Formula  System  Functional  Imaginary vibrational frequency of F in the fixed host (lowest of three modes) [cm⁻¹]  F vib. freq. (fixed host, 2nd highest of 3 modes) [cm⁻¹]  Highest of the three vibrational frequencies of F (host atoms fixed) [cm⁻¹]
atomic F on the Al/Co-terminated CoAl(110) surface  1.5 F atoms/nm², most stable site  rev-vdW-DF2  78  199  421